DFT results

crystal, space group, method, result, observed
RbNiI3, P63/mmc, r2SCAN+rVV10, ρ_calc 4.94 g cm⁻³; energy above the lowest-energy combination of other phases 29 meV/atom; cohesive energy 2.88 eV atom⁻¹, -
LiCr(CO3)2, R-3, r2SCAN, ρ_calc 3.30 g cm⁻³; energy above the lowest-energy combination of other phases -48 meV/atom; cohesive energy 5.61 eV atom⁻¹, -
YBS3, Pna21, r2SCAN, ρ_calc 3.38 g cm⁻³; energy above the lowest-energy combination of other phases 24 meV/atom; cohesive energy 5.26 eV atom⁻¹, -
OsSbP, P21/c, r2SCAN, ρ_calc 10.53 g cm⁻³; energy above the lowest-energy combination of other phases 77 meV/atom; cohesive energy 4.94 eV atom⁻¹, -
KScV3O5, P2/m, r2SCAN+U, ρ_calc 4.58 g cm⁻³; energy above the lowest-energy combination of other phases 34 meV/atom, -
Ta2Co3OsBe2, Pn-3m, r2SCAN, ρ_calc 12.44 g cm⁻³; cohesive energy 5.94 eV atom⁻¹; density of states at the Fermi energy 0.27 per eV per atom, -
La2GeCl2, P-3m1, PBE, ρ_calc 4.26 g cm⁻³; energy above the lowest-energy combination of other phases -13 meV/atom; cohesive energy 4.75 eV atom⁻¹, -
lithium gallate, I41/amd, PBE, ρ_calc 4.98 g cm⁻³; energy above the lowest-energy combination of other phases 96 meV/atom; cohesive energy 4.54 eV atom⁻¹, "LiGaO2 (orthorhombic, Pna21): density = 4.17 g/cm³ (single crystal)"